DFT-r2SCAN run on germanium (Fd-3m, No. 227), ordered alloy with indium at a site fraction x = 1/16 on the germanium sublattice, electrically neutral F-43m cell of Ge15In, tensile test along [111], fully relaxed apart from the imposed strain finished: spacing of the Ge-Ge neighbours stretched most by the load at 0% strain in tension = 2.497 angstrom, spacing of the Ge-Ge neighbours stretched most by the load at 1% strain in tension = 2.512 angstrom, spacing of the Ge-Ge neighbours stretched most by the load at 2.5% strain in tension = 2.538 angstrom, spacing of the Ge-Ge neighbours stretched most by the load at 5% strain in tension = 2.584 angstrom, spacing of the Ge-Ge neighbours stretched most by the load at 7.5% strain in tension = 2.638 angstrom, spacing of the Ge-Ge neighbours stretched most by the load at 10% strain in tension = 2.701 angstrom